r²SCAN gives tetragonal Li₈Zn₂Ni₆O₁₅ (I4/mmm) a net magnetization of 0.00 Bohr magnetons per atom.
r²SCAN gives the (010) facet of orthorhombic Ti₄Cr₂Ge₅ (Ibam) an E_surf of 1.70 J m⁻².
a learned potential, on a structure that the potential relaxed and DFT didn't gives orthorhombic K₂Na₂AlW₃O₁₂ (Fmmm) a volume after relaxation with a machine-learning interatomic potential instead of DFT of 11.41 Å³/atom, a formation energy from a machine-learning potential on its own relaxed structure without DFT relaxation of -2.381 eV per atom and a ΔE_MLIP vs. competing phases (MLIP-relaxed, not DFT-relaxed) of 81 meV/atom.
r2SCAN+U predicts that triclinic Mn₅Fe₂O₈ (P1) has a largest local moment of 4.20 μ_B, a saturation magnetic polarisation Js of 0.00 T and a ferromagnetic stabilization energy relative to the lowest competing magnetic order of -125 meV per magnetic atom.
r²SCAN predicts that hexagonal Ti₂Ge (P6̄2m) has a cell volume per atom of 16.2 Å³/atom.
r²SCAN predicts that orthorhombic ScPt₃Al (Cmmm) has a calculated band gap Eg of 0.00 eV.
r2SCAN+rVV10 gives tetragonal CdFe₂Te₄ (I4̄) a calculated band gap Eg of 0.49 eV.
r2SCAN+rVV10 gives trigonal ZrAs₂Se₅ (P3̄m1) a density of 5.45 g/cm3, an E_hull (compound itself excluded from the hull) of 28 meV/atom and an atomisation energy per atom of 3.85 eV per atom.
r²SCAN gives trigonal LiFeAu₂Al₂ (P3̄m1) a largest local moment of 2.79 μ_B, a saturation magnetic polarisation Js of 0.00 T, an unsigned degree of spin polarisation at EF of 0.00 % and a ferromagnetic stabilization energy relative to the lowest competing magnetic order of -9 meV per magnetic atom.
r²SCAN predicts that triclinic CuGa₂Si₂N₅ (P1) has a density of 5.27 g/cm3, an E_hull (compound itself excluded from the hull) of 93 meV/atom and an atomisation energy per atom of 5.05 eV per atom.
r²SCAN predicts that triclinic Mo₃Ge₂ (P1̄) has a cell volume per atom of 15.1 Å³/atom.
r²SCAN gives monoclinic Li₃YMn₂Zr₂N₆ (Pc) a G of 71 GPa and a Young's modulus of 183 GPa.
r²SCAN gives orthorhombic Zn₃InN₃ (Cmc2₁) a calculated band gap Eg of 0.05 eV.
r2SCAN+rVV10 predicts that InHfPSe6 (P1) has a density of 5.72 g/cm3, an E_hull (compound itself excluded from the hull) of 157 meV/atom and an atomisation energy per atom of 3.84 eV per atom.
r2SCAN+rVV10 predicts that monoclinic CuSnOF₇ (Pc) has a net magnetization of 0.00 Bohr magnetons per atom.
r²SCAN gives LiTiCoGe (F-43m) a density of 6.39 g/cm3, an E_hull (compound itself excluded from the hull) of -7 meV/atom and an atomisation energy per atom of 4.22 eV per atom.